DFT results

Sn solute at the bcc Mo Σ13 (510)[001] STGB (substituting for Mo, 3.95 solute atoms per nm²) was studied in LAK + Landauer transport (remark: the same calculation in r2SCAN missed its lab check on pure metals' clean boundaries; may not be converged), where its Δγ_GB (specific resistance change from the clean GB) equals 0.416 fΩ m², its RA equals 1.04 fΩ m², its average probability of electron reflection equals 55.4 % and its Landauer conductance divided by cross-sectional area equals 0.5325 ×10¹⁵ S/m².